Relaxed structures from a DFT study of gaseous As(OH)(OiPr)2; name: hydroxydiisopropoxyarsine

They can include metastable forms and fragments. An ion may have rearranged or come apart. Learned potentials proposed many of the starting structures.

The neutral form of As(OH)(OiPr)2 (1 As, 6 C, 15 H and 3 O atoms, singlet), relaxed in ωB97X-D3(BJ):
25
pbc="F F F"
As 1.979 -0.489 0.127
O 2.593 0.287 -1.341
H 2.079 1.089 -1.516
C -1.041 1.78 1.425
C 0.145 0.863 1.684
C 0.905 1.226 2.955
O 1.017 0.957 0.546
H -1.757 1.737 2.26
H -1.563 1.486 0.501
H -0.698 2.82 1.312
H -0.226 -0.176 1.767
H 1.291 2.255 2.883
H 0.248 1.158 3.837
H 1.758 0.548 3.111
C 0.108 -1.616 -2.836
C -0.258 -1.044 -1.473
C -1.65 -1.454 -1.013
O 0.686 -1.517 -0.496
H -0.6 -1.27 -3.606
H 1.123 -1.302 -3.123
H 0.079 -2.717 -2.803
H -0.211 0.059 -1.514
H -1.716 -2.55 -0.933
H -2.413 -1.109 -1.729
H -1.878 -1.022 -0.026

The cation of As(OH)(OiPr)2 (1 As, 6 C, 15 H and 3 O atoms, charge +1, doublet), relaxed in ωB97X-D3(BJ):
25
pbc="F F F"
As 0.648 0.524 -0.872
O 0.848 1.044 -2.502
H 1.118 1.975 -2.588
C -1.103 3.166 1.603
C -0.7 1.756 1.227
C 0.236 1.088 2.219
O -0.027 1.881 -0.094
H -1.68 3.136 2.539
H -1.734 3.616 0.824
H -0.216 3.798 1.759
H -1.588 1.13 1.046
H 1.163 1.671 2.335
H -0.254 1.021 3.201
H 0.488 0.057 1.914
C 0.621 -2.234 -2.392
C -0.257 -2.111 -1.163
C 0.313 -2.745 0.091
O -0.558 -0.689 -0.885
H 0.742 -3.295 -2.656
H 0.184 -1.711 -3.254
H 1.632 -1.831 -2.198
H -1.265 -2.503 -1.37
H 1.311 -2.332 0.32
H 0.427 -3.829 -0.059
H -0.351 -2.585 0.953

The anion of As(OH)(OiPr)2 (1 As, 6 C, 15 H and 3 O atoms, charge -1, doublet), relaxed in ωB97X-D3(BJ):
25
pbc="F F F"
As 0.675 2.611 -0.758
O -0.799 2.365 0.013
H -1.219 1.065 0.938
C -0.034 -1.605 2.29
C -0.001 -0.146 1.847
C 0.551 0.774 2.939
O -1.314 0.229 1.482
H 0.971 -1.96 2.575
H 0.867 -1.601 -0.98
H -0.706 -1.722 3.158
H 0.667 -0.06 0.967
H -0.079 0.711 3.843
H 1.588 0.504 3.207
H 0.545 1.815 2.579
C -0.612 0.581 -3.261
C -0.034 0.135 -1.917
C 0.468 -1.307 -1.963
O 1.049 0.965 -1.539
H -1.465 -0.053 -3.56
H -0.961 1.623 -3.189
H 0.162 0.528 -4.047
H -0.835 0.203 -1.16
H 1.278 -1.407 -2.707
H -0.346 -2.002 -2.231
H -0.414 -2.242 1.476

The neutral form of As(OH)(OiPr) (1 As, 3 C, 8 H and 2 O atoms, doublet), relaxed in ωB97X-D3(BJ):
14
pbc="F F F"
As 0.251 1.65 1.894
O -1.307 2.364 2.348
H -1.992 2.037 1.746
C 0.235 0.011 -1.707
C 0.479 -0.103 -0.209
C 0.223 -1.505 0.331
O -0.393 0.833 0.445
H 0.889 -0.681 -2.261
H 0.433 1.036 -2.054
H -0.813 -0.238 -1.937
H 1.532 0.175 -0.001
H -0.821 -1.798 0.138
H 0.888 -2.238 -0.15
H 0.396 -1.541 1.418

The cation of As(OH)(OiPr) (1 As, 3 C, 8 H and 2 O atoms, charge +1, singlet), relaxed in ωB97X-D3(BJ):
14
pbc="F F F"
As 1.569 0.18 -2.079
O 0.001 0.494 -2.697
H -0.074 0.625 -3.659
C 0.276 0.748 1.644
C -0.075 0.179 0.287
C -0.693 -1.203 0.309
O 1.234 0.066 -0.456
H 0.932 0.062 2.199
H -0.654 0.882 2.218
H 0.766 1.728 1.554
H -0.69 0.88 -0.297
H -0.034 -1.919 0.823
H -0.914 -1.567 -0.706
H -1.644 -1.154 0.86

The anion of As(OH)(OiPr) (1 As, 3 C, 8 H and 2 O atoms, charge -1, singlet), relaxed in ωB97X-D3(BJ):
14
pbc="F F F"
As 0.557 2.03 1.583
O -0.301 0.985 2.883
H -1.167 1.387 2.996
C 0.107 -0.047 -1.916
C 0.392 0.054 -0.416
C -0.14 -1.164 0.343
O -0.183 1.247 0.064
H 0.554 -0.959 -2.351
H 0.515 0.831 -2.441
H -0.982 -0.074 -2.092
H 1.492 0.093 -0.264
H -1.234 -1.239 0.213
H 0.325 -2.099 -0.021
H 0.065 -1.046 1.417
